First-principles data

1. MeOH adsorbed on GaN(0001), with three F for every four top Ga atoms, intact molecule, surface coverage 0.95 nm^-2: HSE06-D3//r2SCAN+rVV10 (remark: not checked against measurements; the slab has an unscreened polarization field; a bond of the surface opens) ΔE_ads (negative means binding) -2.00 eV
2. SiH(NMe2)3 adsorbed on fluorinated bixbyite In2O3(111), with 3.4 bridging F per nm², intact molecule, surface coverage 0.56 nm^-2: HSE06-D3//r2SCAN+rVV10 (remark: not checked against measurements; at best metastable, as a reacted form is lower in r2SCAN+rVV10; a bond of the surface opens) ΔE_ads (negative means binding) -1.86 eV
3. SiH2I2 adsorbed on Si-terminated NiSi2(111) precovered with 15.6 Ni per nm², 1.15 nm² cell: RPBE//rev-vdW-DF2 (remark: the same calculation in rev-vdW-DF2 missed its lab check on clean surfaces; an adsorbed state may be short-lived; it may split as it lands) binding energy to the surface (negative if bound) -1.29 eV
4. CF4 adsorbed on the Rh (100) facet: rev-vdW-DF2 (remark: this method missed its lab check) binding energy to the surface (negative if bound) -0.15 eV, formation energy referenced to gas-phase HF, CH4 and H2 2.36 eV
5. Sn(NMe2)4 adsorbed on Ge(100)-(2×1), with one OH and one H on each dimer, and every OH on the same side of the row, intact molecule, surface coverage 0.78 nm^-2: ωB97M-V//r2SCAN+rVV10 (remark: not checked against measurements; at best metastable, as a reacted form is lower in r2SCAN+rVV10) ΔE_ads (negative means binding) -1.10 eV
6. NiCp2 adsorbed on Al-terminated Ni2Al3(10-11): rev-vdW-DF2 (remark: this method missed its lab check) binding energy to the surface (negative if bound) -1.91 eV, formation energy relative to Ni(s), CH4(g) and H2(g) 11.00 eV
7. CoCp2 adsorbed on bare AlN(10-10), intact molecule, surface coverage 1.08 nm^-2: ωB97M-V//r2SCAN+rVV10 (remark: not checked against measurements; partly dissociated, with a bond stretched by over 18%; at best metastable, as a reacted form is lower in r2SCAN+rVV10) ΔE_ads (negative means binding) -2.06 eV
8. SiHMe3 adsorbed on fluorinated rutile SnO2(110), with 4.7 terminal F and 4.7 bridging F per nm², intact molecule, surface coverage 0.78 nm^-2: RPBE-D3//r2SCAN+rVV10 (remark: not checked against measurements; depends on the slab's thickness; at best metastable, as a reacted form is lower in r2SCAN+rVV10) ΔE_ads (negative means binding) -0.34 eV
9. N2 adsorbed on Mo(110) precovered with 3.6 PF3 per nm², 1.12 nm² cell: RPBE//rev-vdW-DF2 (remark: the same calculation in rev-vdW-DF2 missed its lab check on clean surfaces) binding energy to the surface (negative if bound) -0.82 eV, ΔΔE_ads vs. clean surface (positive = weaker binding) -0.04 eV
10. Pt(MeCp)Me3 adsorbed on fluorinated bixbyite Y2O3(111), with 3.1 bridging F per nm², intact molecule, surface coverage 0.52 nm^-2: ωB97M-V//r2SCAN+rVV10 (remark: not checked against measurements) ΔE_ads (negative means binding) -1.22 eV
11. SiMe3(NMe2) adsorbed on α-cristobalite SiO2(101) with 4.9 NH2 per nm², intact molecule, surface coverage 0.61 nm^-2: HSE06-D3//r2SCAN+rVV10 (remark: not checked against measurements; the surface is metastable, as it has a lower form) ΔE_ads (negative means binding) -0.71 eV
12. Ni(acac)2 adsorbed on Al/Ni-terminated NiAl(110) precovered with 4.9 C2H5 per nm², 1.64 nm² cell, acac: acetylacetonate: r2SCAN+rVV10//rev-vdW-DF2 (remark: the same calculation in rev-vdW-DF2 missed its lab check on clean surfaces) binding energy to the surface (negative if bound) -0.81 eV